Computed values

formula; symmetry; case; theory; remark; result
CrNbS2Se2; #10; uniaxially strained by +2.4% along [010]; DFT-LDA; -; "density of states N(E) averaged over approximately EF ± 0.2 eV 0.506 states/eV per atom; spin polarisation in the vicinity of the Fermi level 19.13 %; maximum atom-resolved spin moment 2.161 Bohr magnetons"
Nb2Se3; #11; uniaxially strained by +1.2% along [100]; r²SCAN; -; density of states N(E) averaged over approximately EF ± 0.2 eV 0.459 states/eV per atom
SSe3Ti2; -; isolated sheet; GGA-PBE; doubtful; density of states N(E) averaged over approximately EF ± 0.2 eV 0.198 states/eV per atom
CuZr; #8; (010)-plane biaxial strain: -2%; GGA-PBEsol; -; "density of states N(E) averaged over approximately EF ± 0.2 eV 1.013 states/eV per atom; strain energy per atom 8.438 meV atom⁻¹; direction-averaged in-plane stress σip (positive for tension) -3.982 GPa"
BaCu2O5Y; #123; -; r²SCAN; -; density of states N(E) averaged over approximately EF ± 0.2 eV 0.444 states/eV per atom
GePt6Sb; #107; -; WC; -; density of states N(E) averaged over approximately EF ± 0.2 eV 0.679 states/eV per atom
Ba2O6RuZr; #139; in the Sr2ZrRuO6 lattice; optB88-vdW; -; "density of states N(E) averaged over approximately EF ± 0.2 eV 0.262 states/eV per atom; spin polarisation in the vicinity of the Fermi level -85.34 %; maximum atom-resolved spin moment 1.319 Bohr magnetons"
AgIrW2; #25; -; GGA-PBEsol; -; "density of states N(E) averaged over approximately EF ± 0.2 eV 0.683 states/eV per atom; ⟨vF⟩ 3.855 10⁵ m/s"
AuNdPb; #164; -; r²SCAN+D3(BJ); -; "density of states N(E) averaged over approximately EF ± 0.2 eV 1.341 states/eV per atom; spin polarisation in the vicinity of the Fermi level 75.17 %; maximum atom-resolved spin moment 3.274 Bohr magnetons"
NbVC2; R-3m; -; PW91; -; "density of states N(E) averaged over approximately EF ± 0.2 eV 0.449 states/eV per atom; ⟨vF⟩ 4.685 10⁵ m/s"
AuCuTe; #63; -; GGA-PBE; -; density of states N(E) averaged over approximately EF ± 0.2 eV 0.187 states/eV per atom
N5NbTi4; #87; (001)-plane biaxial strain: +3%; GGA-PBE; -; "density of states N(E) averaged over approximately EF ± 0.2 eV 0.431 states/eV per atom; strain energy per atom 30.89 meV atom⁻¹; direction-averaged in-plane stress σip (positive for tension) 15.48 GPa"